First-principles data

Calculations on interstitial Ru in 4H-SiC (P63mc) (4H polytype, charge +1, spin 1/2, about Cs symmetry, nucleus: Si with 4 C at 1.88 Å, 3.76 Å from the atom with the most spin) with DFT-HSE06 (remark: the isotropic part lacks core polarization) yield an isotropic ²⁹Si hyperfine coupling a of -26.1 MHz and an axial ²⁹Si hyperfine coupling b (A∥ = a + 2b) of -2.01 MHz.
Calculations on vanadium in an interstitial position complexed with a substitutional Au dopant in diamond cubic Si (#227) (charge 0, spin 1, about C3v symmetry, nucleus: Si with 3 Si at 2.34 to 2.41 Å, 1 Au at 2.44 Å and 1 V at 2.74 Å, 2.74 Å from the atom with the most spin, mean of 3 alike) with DFT-HSE06 (remark: the isotropic part lacks core polarization) yield an isotropic ²⁹Si hyperfine coupling a of 32.4 MHz and an axial ²⁹Si hyperfine coupling b (A∥ = a + 2b) of 3.79 MHz.